First-principles data

CuRb2Se4Ta (space group #70) by r2SCAN+rVV10 → mean Rb Bader volume 29.0 Å3, mean Cu Bader volume 15.0 Å3, mean Ta Bader volume 15.7 Å3, mean Se Bader volume 38.4 Å3
ordered Cs0.5Rb0.125K0.375H (space group #166) by r2SCAN+rVV10 → mean Cs Bader volume 40.6 Å3, mean Rb Bader volume 31.1 Å3, mean K Bader volume 24.8 Å3, mean H Bader volume 20.4 Å3
Tl3Mn2SnF9 (space group P-3m1) by r2SCAN+U → mean Tl Bader volume 28.1 Å3, mean Mn Bader volume 9.6 Å3, mean Sn Bader volume 18.1 Å3, mean F Bader volume 14.5 Å3
CsSSiTe2Tl (space group #12) by r2SCAN+rVV10 → mean Cs Bader volume 39.7 Å3, mean Tl Bader volume 34.5 Å3, mean Si Bader volume 11.3 Å3, mean Te Bader volume 48.4 Å3, mean S Bader volume 33.1 Å3
Ca4IrSn8 (space group Pmm2) by DFT-r2SCAN → mean Ca Bader volume 15.0 Å3, mean Ir Bader volume 28.1 Å3, mean Sn Bader volume 32.4 Å3
C6H6N2O5 (space group #2) by r2SCAN+rVV10 → mean C Bader volume 7.8 Å3, mean H Bader volume 2.8 Å3, mean O Bader volume 16.3 Å3, mean N Bader volume 13.2 Å3
Rb2SiSe4 (space group C2/m) by r2SCAN+rVV10 → mean Rb Bader volume 29.1 Å3, mean Si Bader volume 8.3 Å3, mean Se Bader volume 39.0 Å3
BiCaO6SrY (space group #16) by DFT-r2SCAN → mean Sr Bader volume 17.2 Å3, mean Ca Bader volume 12.9 Å3, mean Y Bader volume 12.0 Å3, mean Bi Bader volume 12.1 Å3, mean O Bader volume 15.2 Å3
InMg5Zn2 (space group #140) by DFT-r2SCAN → mean Mg Bader volume 8.5 Å3, mean Zn Bader volume 35.3 Å3, mean In Bader volume 52.1 Å3
Cl4InY (space group #15) by r2SCAN+rVV10 → mean Y Bader volume 13.9 Å3, mean In Bader volume 33.6 Å3, mean Cl Bader volume 31.6 Å3
C4H4CoN2O6V2 (space group C2/c) by r2SCAN+rVV10 → mean Co Bader volume 8.7 Å3, mean V Bader volume 7.0 Å3, mean C Bader volume 9.5 Å3, mean O Bader volume 14.9 Å3, mean N Bader volume 13.3 Å3, mean H Bader volume 5.4 Å3
CsKS3Ti (space group #15) by r2SCAN+rVV10 → mean Cs Bader volume 38.3 Å3, mean K Bader volume 21.2 Å3, mean Ti Bader volume 9.7 Å3, mean S Bader volume 34.2 Å3
F8Li3Na3Zn (space group #166) by DFT-r2SCAN → mean Na Bader volume 7.6 Å3, mean Li Bader volume 3.1 Å3, mean Zn Bader volume 8.2 Å3, mean F Bader volume 15.2 Å3
PdTeSe (space group P3m1) by r2SCAN+rVV10 → mean Pd Bader volume 17.2 Å3, mean Te Bader volume 25.8 Å3, mean Se Bader volume 23.0 Å3
Sn2(SO4)F2·H2O (space group #14) by r2SCAN+rVV10 → mean Sn Bader volume 22.7 Å3, mean H Bader volume 1.4 Å3, mean S Bader volume 3.5 Å3, mean O Bader volume 15.6 Å3, mean F Bader volume 13.1 Å3
Ti4AlSi7 (space group I-4m2) by DFT-r2SCAN → mean Ti Bader volume 10.0 Å3, mean Al Bader volume 8.8 Å3, mean Si Bader volume 17.6 Å3
Cl3FrTl (space group #225) by r2SCAN+rVV10 → mean Fr Bader volume 46.0 Å3, mean Tl Bader volume 22.3 Å3, mean Cl Bader volume 33.7 Å3
Pd8Al2Se (space group C2/m) by DFT-r2SCAN → mean Pd Bader volume 17.5 Å3, mean Al Bader volume 5.7 Å3, mean Se Bader volume 15.9 Å3
Ti3Ni12Zn (space group P4/mmm) by DFT-r2SCAN → mean Ti Bader volume 8.8 Å3, mean Ni Bader volume 12.0 Å3, mean Zn Bader volume 10.5 Å3
Ag2LaMg4 (space group #65) by DFT-r2SCAN → mean La Bader volume 25.7 Å3, mean Mg Bader volume 14.9 Å3, mean Ag Bader volume 40.0 Å3
C20H24CuN18O8 (space group #2) by r2SCAN+rVV10 → mean Cu Bader volume 9.4 Å3, mean C Bader volume 9.4 Å3, mean O Bader volume 16.2 Å3, mean N Bader volume 11.4 Å3, mean H Bader volume 5.1 Å3
AgGePd6 (space group #123) by DFT-r2SCAN → mean Pd Bader volume 15.4 Å3, mean Ag Bader volume 15.3 Å3, mean Ge Bader volume 13.2 Å3
NiO6Pd2Rb2 (space group #12) by r2SCAN+U → mean Rb Bader volume 22.3 Å3, mean Ni Bader volume 9.3 Å3, mean Pd Bader volume 11.5 Å3, mean O Bader volume 12.8 Å3
MnV4W (space group #10) by DFT-r2SCAN → mean V Bader volume 11.7 Å3, mean W Bader volume 19.4 Å3, mean Mn Bader volume 15.3 Å3